Computed values

When KLiSe (Pnma) is calculated with PBEsol, the bulk modulus is 24 GPa. We ran LDA on NaLi3H4 (Pm-3m) and found that its bulk modulus is 36 GPa. When LiTaO$_{2}$ (P6$_{3}$/mmc) is calculated with PET-OMAD-S (machine-learned potential), the bulk modulus is 150 GPa. When MgAg$_{2}$SnS$_{4}$ (P$\bar{4}$2m) is calculated with PET-OMat-S (machine-learned potential), the bulk modulus is 51 GPa. When Y$_{4}$Pd$_{3}$PtBi$_{4}$ (P$\bar{4}$3m) is calculated with HSE06, the bulk modulus is 88 GPa. When Na$_{2}$Cu$_{2}$SnTe$_{4}$ (C2/m) is calculated with PBEsol, the bulk modulus is 32 GPa. We ran PBEsol on Cs2KIrBr6 (Fm-3m) and found that its bulk modulus is 18 GPa. We ran PET-OMat-S (machine-learned potential) on In$_{4}$GaSb$_{3}$Te$_{3}$ (Pmm2) and found that its bulk modulus is 24 GPa.